Computed values

* amorphous 50.8SrO-45.6TiO2-3.6Ta2O5 (mol%): r²SCAN with HSE06's shift (remark: a learned potential made the glass) calculated Tauc gap 4.68 eV, refractive index at 633 nm 1.971
* amorphous Si79Al21 oxynitride with 21% N: r²SCAN with HSE06's shift (remark: a learned potential made the glass) calculated Tauc gap 5.91 eV, refractive index at 633 nm 1.646
* amorphous 63.9SiO2-33GeO2-3.1Al2O3 (mol%): r²SCAN with HSE06's shift (remark: a learned potential made the glass) calculated Tauc gap 5.94 eV, refractive index at 633 nm 1.525
* amorphous 88.9SiO2-11.1Li2O (mol%): r²SCAN with HSE06's shift (remark: a learned potential made the glass) calculated Tauc gap 7.29 eV, refractive index at 633 nm 1.500
* amorphous Si48Al34Ca18 oxynitride with 31% N: r²SCAN with HSE06's shift (remark: a learned potential made the glass) calculated Tauc gap 5.20 eV, refractive index at 633 nm 1.747
* amorphous 69.3SnO2-20.9In2O3-9.8Ga2O3 (mol%): r²SCAN with HSE06's shift (remark: a learned potential made the glass) calculated Tauc gap 2.27 eV, refractive index at 633 nm 2.062
* amorphous Zr54La38Ba8 oxide: r²SCAN with HSE06's shift (remark: a learned potential made the glass) calculated Tauc gap 5.24 eV, refractive index at 633 nm 2.089
* amorphous 80SiO2-20GeO2 (mol%): r²SCAN with HSE06's shift (remark: a learned potential made the glass) calculated Tauc gap 6.25 eV, refractive index at 633 nm 1.495
* amorphous 33.3La2O3-34.1GeO2-14.8Nb2O5-17.8TiO2 (mol%): r²SCAN with HSE06's shift (remark: a learned potential made the glass) calculated Tauc gap 4.58 eV, refractive index at 633 nm 2.037
* amorphous 80.2SiO2-19.8Al2O3 (mol%): r²SCAN with HSE06's shift (remark: a learned potential made the glass) calculated Tauc gap 6.54 eV, refractive index at 633 nm 1.495
* amorphous 47.1ZnO-21.6Ga2O3-22.2WO3-9.2In2O3 (mol%): r²SCAN with HSE06's shift (remark: a learned potential made the glass) calculated Tauc gap 3.62 eV, refractive index at 633 nm 1.956
* amorphous Sb36As28Se36: r²SCAN with HSE06's shift (remark: a learned potential made the glass; this method failed a lab check: Tauc gap, between like materials) calculated Tauc gap 0.817 eV
* amorphous Si80Ge12P8 oxide: r²SCAN with HSE06's shift (remark: a learned potential made the glass) calculated Tauc gap 5.71 eV, refractive index at 633 nm 1.477
* amorphous Ge32As27Te27Se14: r²SCAN with HSE06's shift (remark: a learned potential made the glass; this method failed a lab check: Tauc gap, between like materials) calculated Tauc gap 0.764 eV
* amorphous Zn18Ge5Te77 oxide: r²SCAN with HSE06's shift (remark: a learned potential made the glass) calculated Tauc gap 3.58 eV, refractive index at 633 nm 2.124
* amorphous 46Al2O3-12.7La2O3-22.2MgO-19TiO2 (mol%): r²SCAN with HSE06's shift (remark: a learned potential made the glass) calculated Tauc gap 4.75 eV, refractive index at 633 nm 1.821
* amorphous 48.1Bi2O3-37PbO-14.8TiO2 (mol%): r²SCAN with HSE06's shift (remark: a learned potential made the glass) calculated Tauc gap 2.87 eV, refractive index at 633 nm 2.308
* amorphous Hf59Al41 oxynitride with 19% N: r²SCAN with HSE06's shift (remark: a learned potential made the glass) calculated Tauc gap 4.14 eV, refractive index at 633 nm 2.093
* amorphous Hf84Al16 oxynitride with 35% N: r²SCAN with HSE06's shift (remark: a learned potential made the glass) calculated Tauc gap 3.54 eV, refractive index at 633 nm 2.320
* amorphous Si42Al23Ba23Sr12 oxynitride with 44% N: r²SCAN with HSE06's shift (remark: a learned potential made the glass) calculated Tauc gap 4.16 eV, refractive index at 633 nm 1.859
* amorphous Sb30Te38Se32: r²SCAN with HSE06's shift (remark: a learned potential made the glass; this method failed a lab check: Tauc gap, between like materials) calculated Tauc gap 0.855 eV
* amorphous 13SiO2-87TeO2 (mol%): r²SCAN with HSE06's shift (remark: a learned potential made the glass) calculated Tauc gap 3.61 eV, refractive index at 633 nm 2.108
* amorphous Hf50Ti39Al11 oxide: r²SCAN with HSE06's shift (remark: a learned potential made the glass) calculated Tauc gap 4.27 eV, refractive index at 633 nm 2.171
* amorphous 31.6Al2O3-46.1ZrO2-22.4HfO2 (mol%): r²SCAN with HSE06's shift (remark: a learned potential made the glass) calculated Tauc gap 5.36 eV, refractive index at 633 nm 1.958